Simulation summary

With rVV10, we obtain for GaAlTe2 [P-6m2] (remark: without LO-TO splitting) a highest zone-center phonon frequency of 418 cm⁻¹.
With r2SCAN+D3(BJ), we obtain for Pd3TeSe5 [R3] a formation energy of -0.32 eV per atom.
Calculations on InGa3AsBi3 [Amm2] with PBEsol (remark: without LO-TO splitting) yield a highest zone-center phonon frequency of 213 cm⁻¹.
With HSE06, we obtain for TaTi3C2N2 [P3m1] (in the TaMo3C2N2 lattice) a density of states within about 0.2 eV of the Fermi level of 0.373 states/eV per atom.
Calculations on HfAg2 [P6/mmm] with PBEsol yield a volume of 17.8 Å³ per atom.
Calculations on Ba3Se2Te [P-3m1] with HSE06 yield a computed smallest direct gap of 2.802 eV.
Calculations on Hf2Ti3Rh [R-3m] with HSE06 (remark: doubtful: it includes the strain energy of another functional's geometry) yield a formation energy of -0.37 eV per atom.
Calculations on Ti3Au [P4/mmm] (in the Ti3Cu lattice) with PBEsol yield a density of states within about 0.2 eV of the Fermi level of 0.868 states/eV per atom and a mean Fermi velocity of 2.248 10⁵ m/s.
Calculations on PtSiS3 [C2/m] with r2SCAN+rVV10 yield a lowest optical phonon at the zone centre (negative if imaginary) of 44.72 cm⁻¹.
Calculations on CaBiS2Br [C2/m] ((010) in-plane biaxial strain of +3%, no out-of-plane cell relaxation) with PBEsol yield a lowest optical phonon at the zone centre (negative if imaginary) of 29.18 cm⁻¹, a mean electronic relative permittivity of 6.106 and a long-wavelength refractive index (mean over directions) of 2.471.
With vdW-DF3-opt1, we obtain for Ag2ZnSnS4 [I-42m] a volume of 22.5 Å³ per atom.
Calculations on VRh2Ni [P4/mmm] (in the TiRh2Ni lattice) with PBEsol (remark: without LO-TO splitting) yield a highest zone-center phonon frequency of 239 cm⁻¹.
Calculations on Mn5SSe3Te [R3m] with r2SCAN (remark: not the ground state) yield a formation energy of -0.83 eV per atom.
With r2SCAN, we obtain for Sn4CdS3Se2 [I4mm] a formation energy of -0.46 eV per atom.
With GLLB-SC, we obtain for HfSn2PtS8 [C2/m] (remark: doubtful) a hole mass (harmonic mean over directions) of 1.084 m_e.
With r2SCAN, we obtain for NiPd3O4 [Fmmm] a longitudinal speed of sound in a polycrystal of 5.605 km/s, a transverse speed of sound in a polycrystal of 2.323 km/s and an elastic Debye temperature of 343.6 K.